Computed values

bare rutile TiO2(110), ordered monolayer of the phosphonic acid C11H25O3P (R-PO(OH)2 → RPO3H* + H*, R = undecyl, H* on a surface anion), 3.49 molecules per nm², 2 per cell by optB88-vdW on rev-vdW-DF2 geometries (remark: not checked against measurements; sensitive to the slab's thickness; protons moved, so the layer isn't quite the equation's product) -> reaction energy per molecule relative to the uncoated surface and gas-phase molecules (negative = favorable) -3.70 eV
bare Cu(110), ordered monolayer of the carboxylic acid C9H18O2 (R-COOH → RCOO* + ½ H2, R = octyl), 3.72 molecules per nm², 1 per cell by BEEF-vdW on rev-vdW-DF2 geometries (remark: not checked against measurements; a thicker slab binds a little more weakly) -> reaction energy per molecule relative to the uncoated surface and gas-phase molecules (negative = favorable) -1.47 eV
uncoated AlN(10-10) substrate, ordered monolayer of the amine C12H27N (R-NH2 → RNH2*, R = dodecyl), grafting density 4.32 molecules/nm², 2 per simulation cell by BEEF-vdW on rev-vdW-DF2 geometries (remark: not checked against measurements; protons moved, so the layer isn't quite the equation's product) -> reaction energy per molecule relative to the uncoated surface and gas-phase molecules (negative = favorable) -2.86 eV
clean Al(111), ordered monolayer of the phosphonic acid C7H9O3P (R-PO(OH)2 → RPO3H* + ½ H2, R = benzyl), grafting density 4.15 molecules/nm², 2 per simulation cell by r2SCAN+rVV10 on rev-vdW-DF2 geometries (remark: not checked against measurements; a thicker slab binds a little more weakly) -> reaction energy per molecule relative to the uncoated surface and gas-phase molecules (negative = favorable) -2.78 eV
bare Co(0001), ordered monolayer of the carboxylic acid C13H10O2 (R-COOH → RCOO* + ½ H2, R = biphenyl-4-yl), 4.76 molecules per nm², 2 per cell by BEEF-vdW on rev-vdW-DF2 geometries (remark: not checked against measurements) -> reaction energy per molecule relative to the uncoated surface and gas-phase molecules (negative = favorable) -1.21 eV, work function of the bare surface 5.14 eV
bare Pt(111), ordered monolayer of the alkyne C8H6 (R-C≡CH → RCC* + ½ H2, R = phenyl), 5 molecules per nm², 2 per cell by r2SCAN+rVV10 on rev-vdW-DF2 geometries (remark: not checked against measurements; includes a rearrangement of the surface) -> reaction energy per molecule relative to the uncoated surface and gas-phase molecules (negative = favorable) -1.97 eV
bare Ni(111), ordered monolayer of the carboxylic acid C12H24O2 (R-COOH → RCOO* + ½ H2, R = undecyl), 3.85 molecules per nm², 1 per cell by r2SCAN+rVV10 on rev-vdW-DF2 geometries (remark: not checked against measurements) -> reaction energy per molecule relative to the uncoated surface and gas-phase molecules (negative = favorable) -2.03 eV, work function of the bare surface 5.00 eV
clean Rh(111), ordered monolayer of the phosphonic acid C4H11O3P (R-PO(OH)2 → RPO3H* + ½ H2, R = butyl), grafting density 4.6 molecules/nm², 2 per simulation cell by r2SCAN+rVV10 on rev-vdW-DF2 geometries (remark: not checked against measurements) -> reaction energy per molecule relative to the uncoated surface and gas-phase molecules (negative = favorable) -2.00 eV, work function of the bare surface 5.25 eV
bare tetragonal SrTiO3(001), TiO2-ended, ordered monolayer of the phosphonic acid C6H7O3P (R-PO(OH)2 → RPO3H* + H*, R = phenyl, H* on a surface anion), grafting density 2.2 molecules/nm², 2 per simulation cell by r2SCAN+rVV10 on rev-vdW-DF2 geometries (remark: not checked against measurements) -> reaction energy per molecule relative to the uncoated surface and gas-phase molecules (negative = favorable) -3.65 eV
bare RuO2(110), ordered monolayer of the carboxylic acid C19H38O2 (R-COOH → RCOO* + H*, R = octadecyl, H* on a surface anion), 2.55 molecules per nm², 1 per cell by BEEF-vdW on rev-vdW-DF2 geometries (remark: not checked against measurements; r2SCAN+rVV10's magnetism here may be an artefact; without spin, though the layer may be magnetic) -> reaction energy per molecule relative to the uncoated surface and gas-phase molecules (negative = favorable) -3.39 eV